Compound  Space group  Case  Method  Result
Pb3GeSn2  Imm2  +4.5% biaxial strain in the (010) plane  r²SCAN  longest distance from Sn to its first shell of neighbours 2.994 Å; strain normal to the (010) plane -2.858 %
Sn2SSe  Amm2  -3% biaxial strain in the (001) plane  rev-vdW-DF2  longest distance from Sn to its first shell of neighbours 2.900 Å; strain normal to the (001) plane 1.399 %
ε-Cu3Sn  Pmmn, no. 59  +2.4% isotropic strain within the (001) plane  PBEsol  longest distance from Sn to its first shell of neighbours 2.790 Å; strain normal to the (001) plane -3.183 %
ZrSnO4  Cmmm, no. 65  -3% isotropic strain within the (010) plane  PBEsol  longest distance from Sn to its first shell of neighbours 2.067 Å